First-principles data

According to GGA-PBE, a sheet of In4AlGaSe6 (remark: doubtful: it includes the strain energy of another functional's geometry) has a mixing enthalpy ΔH_mix with respect to In2GaSe3 and In2AlSe3 in the same 2D structure of 0.709 meV atom⁻¹.